Computed values

Within rev-vdW-DF2, Ge4SSe3 in Pm (+1% biaxial strain in the (001) plane) is found to have an average volume per atom of 23.3 Å3/atom.

GaBN2 in P3m1 (-0.8% biaxial strain in the (0001) plane) was studied in MACE-MPA-0 (machine-learned potential), where its average volume per atom equals 8.5 Å3/atom.

ZrTiO4 in P21212 was studied in r²SCAN, where its average volume per atom equals 11.4 Å3/atom.

CoSi in P63/mmc (started as NiAs type) was studied in r²SCAN, where its average volume per atom equals 12.1 Å3/atom.